| Crystal | Symmetry | Case | Functional | Remark | Result |
|---|---|---|---|---|---|
| Cu2CdSiSeS3 | Cm | at 600 K | DFT (r2SCAN) | - | lattice thermal conductivity within one 100 nm grain (a) 1.2 W/(m K); lattice thermal conductivity within one 100 nm grain (b) 1.2 W/(m K); lattice thermal conductivity within one 100 nm grain (c) 1.0 W/(m K) |
| monoclinic ordered Sb2Se1.5S1.5 | P21/m | - | HSE06+SOC | - | undoped conductivity over relaxation time (900 K) 0.0012 ×10¹⁸ per Ω m s |
| Ba4ZrN4 | P-1 | - | DFT (r2SCAN) | - | highest phonon frequency 654 cm-1; highest longitudinal phonon frequency at gamma 652 cm-1; mean phonon frequency 213 cm-1; Debye temperature of the mean phonon frequency 409 K; widest phonon gap 66 cm-1; zero point energy 39.7 meV/atom |
| cubic Rh-Ir-Al compound RhIrAl2 | Fm-3m | - | PBEsol+SOC | - | resistivity at 300 K 6 μΩ cm |
| Cs3CdBr5 | I4/mcm | - | r²SCAN and r²SCAN+rVV10 | - | electronic permittivity 2.90; ionic permittivity 3.71; refractive index 1.70; birefringence 0.010; reflectance below the gap 0.068; electronic polarisability 32.5 Å³ per formula unit |
| tetragonal Pr4Na5Ge4O16F | I-4 | - | DFT (r2SCAN) | - | electronic permittivity 3.19; ionic permittivity 9.70; refractive index 1.79; birefringence 0.026; reflectance below the gap 0.080; electronic polarisability 42.3 Å³ per formula unit |
| SrAgBiSe3 | P21/m | at 300 K | r²SCAN+rVV10 | - | lattice thermal conductivity within one 100 nm grain (a) 0.54 W/(m K); lattice thermal conductivity within one 100 nm grain (b) 0.94 W/(m K); lattice thermal conductivity within one 100 nm grain (c) 0.57 W/(m K) |
| triclinic CrSn2F6 (chromium tin fluoride) | P-1 | - | r²SCAN+U+rVV10 | - | nearest neighbours (Cr–F) 1.97 Å; nearest neighbours (Sn–F) 2.15 Å |
| cubic Cs2NiFe(CN)6 (cesium nickel ferrocyanide) | Fm-3m | - | hybrid DFT (HSE06) | - | electronic permittivity 2.99; refractive index 1.73; birefringence 0.000; reflectance below the gap 0.071; electronic polarisability 25.3 Å³ per formula unit |
| Ba2CoB6O12 | R-3 | - | r²SCAN+U | - | mean phonon frequency (Ba) 101 cm-1; mean phonon frequency (Co) 193 cm-1; mean phonon frequency (B) 908 cm-1; mean phonon frequency (O) 522 cm-1 |
| orthorhombic Mg2AsN3 | Cmc21 | - | DFT (r2SCAN) | - | energy above hull 0.0 meV/atom; cohesive energy 4.10 eV/atom; density 3.83 g/cm³ |
| PtAu2F8 | P-1 | at 300 K | r²SCAN+rVV10 | - | lattice thermal conductivity within one 100 nm grain (a) 1.8 W/(m K); lattice thermal conductivity within one 100 nm grain (b) 1.6 W/(m K); lattice thermal conductivity within one 100 nm grain (c) 1.6 W/(m K) |
| hexagonal Hf5Si3 (hafnium silicide) | P63/mcm | - | DFT (r2SCAN) | - | mean phonon frequency (Hf) 126 cm-1; mean phonon frequency (Si) 308 cm-1 |
| MgPt5P | P4/mmm | - | DFT (r2SCAN) | - | vibrational free energy (50 K) 30 meV/atom; vibrational free energy (100 K) 25 meV/atom; vibrational free energy (200 K) 5 meV/atom; vibrational free energy (298 K) -27 meV/atom; vibrational free energy (600 K) -166 meV/atom; vibrational free energy (1000 K) -410 meV/atom |
| monoclinic Sr2Mg2Sb3 (strontium magnesium antimonide) | C2/m | - | r²SCAN+rVV10 and r²SCAN | - | hole Frohlich coupling 0.804; hole polaron binding 17 meV; hole polaron mass 0.56 m_e; mean longitudinal polar phonon 21 meV |
| Sc6CrO12 | R-3 | - | DFT (r2SCAN) | has imaginary modes; without LO-TO splitting | highest zone-center phonon 735 cm-1 |